Al3P2As [I-4m2, no. 119], at 1 GPa; LDA; calculated minimum direct energy gap: 1.750 eV
ZrSrSeO6 [P312, no. 149]; PBEsol; effective mass of electrons: 0.57 m_e